crystal	space group	method	remark	energy relative to the composition-weighted average of ZrO2 and TiO2 in their P42/nmc forms [meV/atom]
Ti3ZrO8	I-42m, tetragonal	PET-MAD-S 1.6 (machine-learned potential)	doubtful: the cell and its end members may not have kept one structure	-4.375
TiZr3O8	I-42m, tetragonal	SevenNet-0 (machine-learned potential)	-	-30.68